DFT results

Formula & Space group & System & Method & Remark & Result & expt. \\
\hline
orthorhombic Cu$_{2}$TlKCl$_{4}$ & #23 & - & PBEsol & - & atomic volume 25.5 A^3/atom & - \\
trigonal PtRuBaO$_{6}$(11-20) surface & #149 & t$_{film}$ = 5.3 Å & r2SCAN+rVV10 & - & magnetization M 0.00 μB/atom & - \\
orthorhombic Cd$_{7}$S$_{3}$Se$_{2}$Te$_{2}$ & #44 & antimony substitutional on tellurium, substituted fraction x = 1/4 & r²SCAN & - & substitution energy E$_{sub}$ 1.70 eV & - \\
monoclinic ordered In$_{0.4}$Al$_{0.6}$P & #5 & cadmium substitutional on indium, substituted fraction x = 1/6 & optB88-vdW & doubtful: it includes the strain energy of another functional's geometry & substitution energy E$_{sub}$ 1.14 eV & - \\
Ruddlesden–Popper Sr3Ti2O7 & I4/mmm & Br substituting for O (site 2 of 3), 1 in 14 & HSE06 & - & calculated width of the largest electronic gap close to E$_{F}$ 3.358 eV; calculated highest occupied to lowest unoccupied eigenvalue gap 0.000 eV & undoped Sr3Ti2O7 (layered perovskite, I4/mmm): band gap 3.2 eV \\
orthorhombic Co$_{6}$Mn$_{5}$Ge & #71 & - & r²SCAN & - & E$_{f}$ -0.20 eV/atom & - \\
tetragonal AgF$_{2}$ (argentic fluoride) & #140 & (100) facet, t$_{film}$ = 8.3 Å & HISS+SOC & - & ionization energy 8.57 eV & - \\
triclinic Ga$_{4}$Cu$_{2}$S$_{6}$IBr & #1 & - & PET-OMAD-S (machine-learned potential) & - & atomic volume 21.5 A^3/atom & - \\
tetragonal ZrMgSb & #129 & - & LDA & doubtful: it includes the strain energy of another functional's geometry & E$_{f}$ -0.59 eV/atom & - \\
tetragonal Ni$_{4}$TiMg$_{3}$ & #123 & - & PET-OMat-S (machine-learned potential) & - & atomic volume 14.0 A^3/atom & - \\
CaScSe2 & P4/nmm & (100) surface, 9.9 Å film & r2SCAN+rVV10 & doubtful & DOS near E$_{F}$ (about ±0.2 eV) 0.611 states/eV per atom & - \\
tetragonal ordered GaAs$_{0.8}$Sb$_{0.2}$(100) surface & #119 & t$_{film}$ = 8.1 Å & HSE06 & - & calculated E$_{gap}$ 1.35 eV & - \\
tetragonal ZnNiHf$_{2}$N(100) surface & #129 & t$_{film}$ = 11.9 Å & r²SCAN & - & DOS near E$_{F}$ (about ±0.2 eV) 0.457 states/eV per atom & - \\
TlCaBr$_{3}$ & - & sheet & HSE06 & - & ionization energy 7.10 eV & - \\
tetragonal AlPtRuTi & #99 & niobium substitutional on titanium, substituted fraction x = 1/8 & LDA & doubtful: it includes the strain energy of another functional's geometry & substitution energy E$_{sub}$ 1.47 eV & - \\
Heusler FeCo2Ge & Fm-3m & Mo substituting for Co, 1 in 16 & SevenNet-l3i5 (machine-learned potential) & - & substitution energy E$_{sub}$ 0.62 eV & - \\